{"compound": "Al8As7Sb", "space_group": "F-43m", "system": "Rh_Al center, ordered-alloy host, Wyckoff position 16e, coordinated by 3 As and 1 Sb (mean bond length 2.49 Å)", "method": "r2SCAN meta-GGA", "net atomic charge of Rh from Bader analysis, defect charge state +2 [e]": -0.14, "net atomic charge of Rh from Bader analysis, defect charge state +1 [e]": -0.14, "net atomic charge of Rh from Bader analysis, defect charge state -1 [e]": -0.22}